{"formula": "phosphosilicate glass with one P to eight Si (modelled as Si32P4O74)", "case": "reaction P=O + HCl → P(Cl)-OH of one molecule with one P=O bond, at one 1.45 Å bond picked for a low transition state, with the attacked P bonded to 4 O, and the double bond's O to 1 P, at the transition state", "xc": "r2SCAN+rVV10", "remark": "the glass is a bond-switching model; the highest of 2 saddles", "imaginary wavenumber with the rest of the glass held still [cm-1]": 34, "distance from the attacked P to the double bond's O [Å]": 1.58, "distance from the attacked P to the molecule's Cl [Å]": 2.50, "distance from the molecule's Cl to the transferred H [Å]": 2.53, "distance from the double bond's O to the transferred H [Å]": 1.01}